{"formula": "hexagonal VWN2 (vanadium tungsten nitride)", "sg": "#194", "xc": "vdW-DF2", "remark": "doubtful: it includes the strain energy of another functional's geometry", "E_f [eV per atom]": -0.8}
{"formula": "tetragonal TiN (titanium nitride)", "sg": "#139", "xc": "SevenNet-l3i5 (machine-learned potential)", "remark": "doubtful: it includes the strain energy of another functional's geometry", "E_f [eV per atom]": -1.4, "observed": "TiN (cubic, Fm-3m): formation enthalpy -338 kJ/mol (298 K)"}